{"formula": "ferroelectric orthorhombic HfO₂", "case": "nearest-neighbor Si(Hf)–Al(Hf) pair, charge 0, spin 1/2, about C1 symmetry, nucleus: Hf with 7 O at 2.05 to 2.41 Å, 2.41 Å from the atom with the most spin", "xc": "DFT-HSE06", "remark": "a lower, rearranged state exists; the electron may be partly the host's own; the isotropic part lacks core polarization", "isotropic ¹⁷⁷Hf hyperfine coupling a [MHz]": -9.44, "axial ¹⁷⁷Hf hyperfine coupling b (A∥ = a + 2b) [MHz]": -0.49}